Formula  Symmetry  Functional  Volume per atom [A^3/atom]
tetragonal KCuAl₂Te₄  I4₁/acd  DFT (r2SCAN)  33.3
Ge2TeSe2  P4/nmm  vdW-DF3-opt2  25.4
ScPtSi  Pnma  DFT (r2SCAN)  16.6
trigonal Bi₂CdSnS₅  P3m1  DFT (r2SCAN)  25.1
cubic Ca₆HfO₈  Fm-3m  DFT (r2SCAN)  14.4
Na6GaH8  Fm-3m  DFT-PBEsol  13.7
rhombohedral MgSc₃Ti₉N₁₄  R3  DFT (r2SCAN)  10.2
rhombohedral ZnGe₄Se₅  R3m  r2SCAN+rVV10  23.2
CaBi3O6  R-3  DFT (r2SCAN)  16.1
orthorhombic Cd₃MnO₄  Pmn2₁  r2SCAN+U  15.5
Hf3(BO3)4  I-43d  DFT (r2SCAN)  11.5
Zn11SiSb9As  P1  DFT (r2SCAN)  23.3